First-principles data

CaSrO4 in I422, (100) surface, 9.7 Å film / PBEsol / EA 1.34 eV
TaSnSe4 in P2/m, sheet, 2 layers / PBE+D3(BJ) / WF 5.32 eV